Computed values

O vacancy near the interface of an amorphous Al2O3 layer on a WSe2 monolayer, 1.7 Å into the amorphous Al2O3 from interface 1
functional: TASK
remark: one site in one model; a metastable level in HSE06; a lower structure may be missing; the same calculation in HSE06 missed its lab check
(+2/+1) charge transition level above the VBM of monolayer WSe2: 0.13 eV

W_Hf near the amorphous HfO2/WSe2 monolayer heterointerface, 3.4 Å into the amorphous HfO2 from interface 1, at a site bonded to 6 O
functional: TASK
remark: one site in one model; one charge is only metastable; the same calculation in HSE06 missed its lab check
(0/-1) charge transition level above the VBM of monolayer WSe2: 2.05 eV